Simulation summary

| formula | symmetry | system | theory | result |
|---|---|---|---|---|
| Sc3Ni2Al3Ge | P-6 | - | r2SCAN | bulk modulus 113 GPa |
| Zn2Ni3F12 | R-3 | - | r2SCAN+U | calculated band gap 1.35 eV |
| SbPH3Cl3 | P21/m | - | r2SCAN+D4 | volume 21.4 Å³ per atom |
| TiPdF6 | R-3 | transition: Néel | r2SCAN linear response | Curie-Weiss temperature by linear response -38 K; magnon bandwidth by linear response 9 meV; magnon speed by linear response 5.9 km/s |